Simulation summary

| compound | symmetry | functional | remark | energy of mixing from Co3Ga4 and Co3Al4 in the R-3m structure [meV/atom] |
|---|---|---|---|---|
| Al5Co6Ga3 | #6 | MACE-MPA-0 (machine-learned potential) | - | -5.289 |
| Al7Co6Ga | #6 | HISS | doubtful: it includes the strain energy of another functional's geometry | -9.646 |
| Co6Al3Ga5 | Pm | HSE | doubtful: it includes the strain energy of another functional's geometry | -6.901 |